{"formula": "Bi₄Pt₄Ti₃", "sg": "No. 121", "xc": "r2SCAN", "bulk modulus B [GPa]": 116}
{"formula": "CuBaP", "sg": "No. 187", "xc": "r2SCAN", "bulk modulus B [GPa]": 64}
{"formula": "ZrVMn", "sg": "Imma", "xc": "r2SCAN", "bulk modulus B [GPa]": 104}
{"formula": "Mo₂W₆V₃", "sg": "No. 12", "xc": "r2SCAN", "bulk modulus B [GPa]": 279}
{"formula": "Sb₈S₃", "sg": "No. 166", "xc": "r2SCAN+rVV10", "bulk modulus B [GPa]": 38}
{"formula": "Rh₅La₂B₄", "sg": "No. 69", "xc": "r2SCAN", "bulk modulus B [GPa]": 186}
{"formula": "ZrRh₃Ba₄O₁₂", "sg": "No. 166", "xc": "r2SCAN", "bulk modulus B [GPa]": 130}
{"formula": "SnAu₂BaSb", "sg": "No. 119", "xc": "r2SCAN+rVV10", "bulk modulus B [GPa]": 70}